{"formula": "a-HfO2 (6.7 OH/nm²)", "case": "reaction [C2H5O]* + MoO2Cl2 → Cl* + [C2H5O]MoO2Cl at a full inhibitor layer of ethanol (bound by EtOH + OH* → C2H5O* + H2O; 5.9 per nm²), 1.19 nm² supercell, gas pressure 10 Pa", "xc": "transition-state theory on r2SCAN+rVV10", "remark": "not checked against measurements; from a constrained structure, not a true saddle; in the adsorbed product the ligand only bridges to the surface; one patch of a glass that a learned potential made; the constraint may raise the top; with estimated vibrations", "log10 of the reverse rate constant in s⁻¹ (400 °C)": 12.5}
{"formula": "clean (110) facet of W", "case": "reaction MoF6 → MoF5* + F* at a full inhibitor layer of acetylacetone (enol) (bound by Hacac → C5H7O2* + ½ H2; 2.7 per nm²), 1.48 nm² supercell, gas pressure 10 Pa", "xc": "transition-state theory on r2SCAN+rVV10", "remark": "not checked against measurements; each molecule is taken to wait as the bound ion; from a constrained structure, not a true saddle; the inhibitors move aside, over an unknown barrier; the rate leaves out the wait in a deeper state, so may be far too fast; the top may be a constrained point on the way into the layer; with estimated vibrations", "log10 of the reverse rate constant in s⁻¹ (400 °C)": -1.4}
{"formula": "amorphous SiO2 with 4.1 OH per nm²", "case": "reaction OH* + Si(nBu)(OH)3 → C4H11O3Si* + H2O (Si(nBu)(OH)3 = butyltrihydroxysilane), 1.45 nm² cell, gas at 10 Pa", "xc": "transition-state theory on r2SCAN+rVV10", "remark": "this method missed its lab check on sticking probabilities; one patch of a glass that a learned potential made; the reference surface relaxed to a lower form; the slab has a lower form; with estimated vibrations", "log10 of the reverse rate constant in s⁻¹ (250 °C)": 5.8, "log10 of the reaction probability per collision (250 °C)": -5.9}
{"formula": "a-Al2O3 surface covered with fluorine at 7.2 atoms/nm²", "case": "reaction F* + aniline → NHPh* + HF, 1.11 nm² supercell, gas pressure 10 Pa", "xc": "transition-state theory on rev-vdW-DF2//r2SCAN+rVV10", "remark": "this method missed its lab check on sticking probabilities; one patch of a glass that a learned potential made; the slab has a lower form", "log10 of the reverse rate constant in s⁻¹ (250 °C)": 12.0, "log10 of the reaction probability per collision (250 °C)": -9.3}
{"formula": "clean (0001) facet of Ru", "case": "reaction HfCp(NMe2)3 → C11H22HfN3* + H* (by C-H scission; HfCp(NMe2)3 = (cyclopentadienyl)tris(dimethylamido)hafnium) at a full inhibitor layer of 2,2,6,6-tetramethyl-3,5-heptanedione (enol) (bound by Hthd → C11H19O2* + ½ H2; 1.9 per nm²), 1.57 nm² supercell, gas pressure 10 Pa", "xc": "transition-state theory on optB88-vdW//r2SCAN+rVV10", "remark": "not checked against measurements; a product has no bond to the surface, and might desorb; with estimated vibrations", "log10 of the reverse rate constant in s⁻¹ (250 °C)": 6.4}
{"formula": "clean TiN(100) surface", "case": "reaction MoCl5 → MoCl4* + Cl* at a full inhibitor layer of 1-hexyne (bound by BuCCH → C6H9* + ½ H2; 5.6 per nm²), less one molecule per cell,, 1.78 nm² supercell, gas pressure 10 Pa", "xc": "transition-state theory on rev-vdW-DF2//r2SCAN+rVV10", "remark": "not checked against measurements; from a constrained structure, not a true saddle; other bonds change too; the inhibitors move aside, over an unknown barrier; the top may be a constrained point on the way into the layer; with estimated vibrations", "log10 of the reverse rate constant in s⁻¹ (400 °C)": -7.1}
{"formula": "clean (110) facet of Mo", "case": "reaction Ta(NMe2)5 → TaC8H23N4* + C2H6N* + H* (in which further bonds part too; Ta(NMe2)5 = pentakis(dimethylamido)tantalum), 1.12 nm² supercell, gas pressure 10 Pa", "xc": "transition-state theory on r2SCAN+rVV10", "remark": "this method missed its lab check on sticking probabilities; a lower path may exist; other bonds change too", "log10 of the reverse rate constant in s⁻¹ (250 °C)": -10.5, "log10 of the reaction probability per collision (250 °C)": 0.0}
{"formula": "Cu2O(100) with 5.6 bridging OH per nm² (a model of copper's native oxide)", "case": "reaction C4H10O3P* + H2 → BuPO3H2 + H* at a full inhibitor layer of butylphosphonic acid (bound by BuPO3H2 + OH* → PC4H10O3* + H2O; 5.6 per nm²), 1.43 nm² cell, gas at 10 Pa", "xc": "transition-state theory on rev-vdW-DF2//r2SCAN+rVV10", "remark": "r2SCAN+rVV10 missed its lab check on layers' densities and losses; a higher saddle may lie on the way; a lower path may exist", "log10 of the reverse rate constant in s⁻¹ (250 °C)": 4.5, "log10 of the reaction probability per collision (250 °C)": -16.6}
{"formula": "clean C54-TiSi2(001)", "case": "reaction Si(nPr)(OMe)3 → C6H15O3Si* + H* (by C-H scission; Si(nPr)(OMe)3 = trimethoxy(propyl)silane), 1.57 nm² supercell, gas pressure 10 Pa", "xc": "transition-state theory on optB88-vdW//r2SCAN+rVV10", "remark": "r2SCAN+rVV10 missed its lab check on sticking probabilities; a lower, reacted state exists; the slab has a lower form; with estimated vibrations", "log10 of the reverse rate constant in s⁻¹ (250 °C)": 9.9, "log10 of the reaction probability per collision (250 °C)": -0.2}
{"formula": "clean (111) facet of Cu", "case": "reaction C6H13S* + H2O → HexSH + OH* at a full inhibitor layer of hexanethiol (bound by HexSH → C6H13S* + ½ H2; 6.1 per nm²), 1.48 nm² supercell, gas pressure 10 Pa", "xc": "transition-state theory on rev-vdW-DF2//r2SCAN+rVV10", "remark": "r2SCAN+rVV10 missed its lab check on layers' densities and losses; a higher saddle may lie on the way", "log10 of the reverse rate constant in s⁻¹ (250 °C)": 12.9, "log10 of the reaction probability per collision (250 °C)": -15.7}
{"formula": "amorphous Si3N4 with 4.3 NH2 and 4.3 NH per nm²", "case": "reaction N-H* + Hf(OtBu)4 → N-Hf(OtBu)3* + tBuOH (Hf(OtBu)4 = tetrakis(tert-butoxo)hafnium) at a full inhibitor layer of butanal (bound by butanal → C4H8O*; 0.9 per nm²), 1.16 nm² cell, gas at 10 Pa", "xc": "transition-state theory on HSE06-D3(BJ)//r2SCAN+rVV10", "remark": "not checked against measurements; an unconfirmed saddle; its edge-sharing tetrahedra may be unusually reactive; one patch of a glass that a learned potential made; the slab has a lower form; with estimated vibrations", "log10 of the reverse rate constant in s⁻¹ (250 °C)": 7.0, "log10 of the reaction probability per collision (250 °C)": -3.2}
{"formula": "hydroxylated monoclinic ZrO2(-111), with 4.5 bridging OH per nm²", "case": "reaction Zr(NMe2)4 → Zr(NMe2)3* + NMe2* (Zr(NMe2)4 = tetrakis(dimethylamido)zirconium) at a full inhibitor layer of (dimethylamino)trimethylsilane (bound by SiMe3(NMe2) + H* → SiC3H9* + C2H7N; 3.0 per nm²), 1.33 nm² cell, gas at 10 Pa", "xc": "transition-state theory on optB88-vdW//r2SCAN+rVV10", "remark": "not checked against measurements; a higher saddle may lie on the way; from a constrained structure, not a true saddle; other bonds change too; with estimated vibrations", "log10 of the reverse rate constant in s⁻¹ (250 °C)": -4.4}